Computed values

SiH3OC(CF3)(CHC(CF3)(O))* → hfac* + SiH3* on Cu(111) (hfac: hexafluoroacetylacetonate) was studied in RPBE//rev-vdW-DF2 (remark: it probably has a faster way to split; the reactant is unbound in this method, so this means little; the top lies below the separated reactants or products), where its intrinsic activation energy of the surface step, from the adsorbed reactant equals -0.15 eV. Within RPBE//rev-vdW-DF2, dissociation of adsorbed SiFI into SiF* and I* on Si-terminated t-MoSi2(112) (tetragonal) is found to have an intrinsic activation energy of the surface step, from the adsorbed reactant of 0.08 eV. the elementary step CCHCHCHC(C)CHC* → CCHC(C)CHCHCC* + H* on CN-covered Ru(0001) with 2.0 preadsorbed CN per nm² (1.02 nm² cell) was studied in RPBE//rev-vdW-DF2, where its intrinsic activation energy of the surface step, from the adsorbed reactant equals 1.53 eV, its Ea of the reverse step, with the products adsorbed apart as the reference equals 1.00 eV and its transition-state destabilisation relative to the clean surface, both energies referenced to the gas (positive = less stable) equals 0.41 eV. Within rev-vdW-DF2, C2H2* → 2 CH* on I-precovered Rh(111) (4.0 I/nm²) (1.01 nm² cell) (remark: this method missed its lab check on clean surfaces' barriers; only an estimate, as no saddle converged) is found to have an intrinsic activation energy of the surface step, from the adsorbed reactant of 0.50 eV and an Ea of the reverse step, with the products adsorbed apart as the reference of 0.98 eV.